First-principles data

Ta3MoSi2 (space group Fmm2), (110) surface, 8.7 Å film
functional: r2SCAN meta-GGA
DOS within ~0.2 eV of EF: 0.591 states/eV per atom

Zr2Nb, (100) surface slab, about 8 Å thick
functional: r2SCAN meta-GGA
DOS within ~0.2 eV of EF: 1.292 states/eV per atom

In3Se (space group R-3m), (11-20) surface, 7.8 Å film
functional: DFT (PBEsol)
remark: doubtful
DOS within ~0.2 eV of EF: 0.380 states/eV per atom

TaSnSSe3 (space group Pm), sheet, 1 layer
functional: r2SCAN+D3(BJ)
DOS within ~0.2 eV of EF: 0.394 states/eV per atom

Pd2Ga2Al (space group P-3m1), (11-20) surface, 8.4 Å film
functional: HSE06 hybrid DFT
remark: doubtful
DOS within ~0.2 eV of EF: 0.336 states/eV per atom

WMo4Si3 (space group I4/mcm), (101) surface, 10.9 Å film
functional: r2SCAN+SOC
DOS within ~0.2 eV of EF: 0.697 states/eV per atom

CoPt2Ni (space group P4/mmm), (110) surface, 5.7 Å film
functional: r2SCAN meta-GGA
DOS within ~0.2 eV of EF: 0.897 states/eV per atom
DOS spin polarization near EF: -64.01 %
highest spin moment of any atom: 2.278 μ_B

CaPb (space group P4/mmm), (110) surface, 20.1 Å film
functional: r2SCAN meta-GGA
DOS within ~0.2 eV of EF: 0.460 states/eV per atom

ScPtCu (space group I4mm)
functional: WC
DOS within ~0.2 eV of EF: 0.534 states/eV per atom
Fermi velocity averaged over the Fermi surface: 4.306 10⁵ m/s

LaPt2Ga (space group P6_3/mmc), (10-10) surface, 15.2 Å film
functional: HISS
DOS within ~0.2 eV of EF: 0.436 states/eV per atom

Ag4CuZn5 (space group P4/mmm), (110) surface, 8.4 Å film
functional: r2SCAN meta-GGA
remark: doubtful
DOS within ~0.2 eV of EF: 0.208 states/eV per atom

NiAu2In, (100) surface slab, about 8 Å thick ({110} on the underlying tetragonal axes)
functional: r2SCAN meta-GGA
remark: doubtful
DOS within ~0.2 eV of EF: 0.510 states/eV per atom

hexagonal Ni3Sn, (10-10) surface, 9.1 Å film
functional: HSE06 hybrid DFT
DOS within ~0.2 eV of EF: 0.468 states/eV per atom

Ta2W4Mo (space group Cm), (010) surface, 9.0 Å film
functional: r2SCAN meta-GGA
DOS within ~0.2 eV of EF: 0.665 states/eV per atom

Ge2Si2C (space group Imm2), (100) surface, 5.4 Å film
functional: HSE06 hybrid DFT
remark: doubtful: the cells may differ in a second way, such as a distortion that only some of them made, so their differences needn't come from the stated change
DOS within ~0.2 eV of EF: 0.249 states/eV per atom

PdGa3Sn (space group P21/m), (010) surface, 3.9 Å film
functional: DFT (PBEsol)
DOS within ~0.2 eV of EF: 0.392 states/eV per atom

MnPt6Ni5 (space group P2/m), (001) surface, 12.9 Å film
functional: HISS
remark: doubtful: the cells may be in different spin or electronic states, so their differences needn't come from the stated change
DOS within ~0.2 eV of EF: 0.245 states/eV per atom
DOS spin polarization near EF: -1.58 %

Zr3TiN4 (space group I4/mmm), (100) surface, 6.7 Å film
functional: DFT (PBEsol)
remark: doubtful
DOS within ~0.2 eV of EF: 0.398 states/eV per atom

BaMg2Ag4Zn (space group R-3m), (11-20) surface, 11.5 Å film
functional: DFT (PBEsol)
DOS within ~0.2 eV of EF: 0.506 states/eV per atom

ErTl (space group Pm-3m)
functional: PBEsol+SOC
DOS within ~0.2 eV of EF: 3.739 states/eV per atom
highest spin moment of any atom: 2.230 μ_B
largest orbital moment magnitude on any atom: 3.254 μ_B

Sc5Ru4Rh (space group P4/mmm), (101) surface, 9.3 Å film
functional: HISS
DOS within ~0.2 eV of EF: 0.524 states/eV per atom

BaMnN3, (100) surface slab, about 8 Å thick (on the ordered crystal's own axes), with Re for the outermost Mn
functional: HISS
DOS within ~0.2 eV of EF: 0.308 states/eV per atom

Fe2RhAu, (100) surface slab, about 8 Å thick ({110} on the underlying tetragonal axes), with Ag for the outermost Au
functional: TM
DOS within ~0.2 eV of EF: 0.850 states/eV per atom
DOS spin polarization near EF: -53.32 %
highest spin moment of any atom: 3.090 μ_B

Mg4Co (space group C2/c), (001) surface, 11.7 Å film
functional: HISS
DOS within ~0.2 eV of EF: 0.365 states/eV per atom
DOS spin polarization near EF: 4.25 %
highest spin moment of any atom: 1.881 μ_B

Y3RuGa3Ge2 (space group P-62m), (10-10) surface, 17.9 Å film
functional: r2SCAN meta-GGA
DOS within ~0.2 eV of EF: 0.404 states/eV per atom

Y6Zn5Al (space group Cmmm), (010) surface, 7.5 Å film
functional: r2SCAN meta-GGA
DOS within ~0.2 eV of EF: 0.758 states/eV per atom

InSnBi (space group P3m1)
functional: HSE06 hybrid DFT
DOS within ~0.2 eV of EF: 0.464 states/eV per atom
Fermi velocity averaged over the Fermi surface: 12.34 10⁵ m/s

RhCo2Ni2Al5 (space group P4/mmm), (101) surface, 5.6 Å film
functional: DFT (PBEsol)
DOS within ~0.2 eV of EF: 0.665 states/eV per atom
DOS spin polarization near EF: -21.27 %
highest spin moment of any atom: 1.241 μ_B

LiSrZnF6 (space group P312), (11-20) surface, 10.3 Å film
functional: DFT (PBEsol)
DOS within ~0.2 eV of EF: 0.953 states/eV per atom

MgTaNi2 (space group P4/mmm), (110) surface, 4.3 Å film
functional: DFT (PBEsol)
DOS within ~0.2 eV of EF: 0.785 states/eV per atom

Ni2AuSn4 (space group R-3m), (10-11) surface, 10.9 Å film
functional: r2SCAN meta-GGA
DOS within ~0.2 eV of EF: 0.355 states/eV per atom

HfMo2Ga2, (100) surface slab, about 10 Å thick (on the ordered crystal's own axes), with Al for the outermost Ga
functional: DFT (PBEsol)
DOS within ~0.2 eV of EF: 0.724 states/eV per atom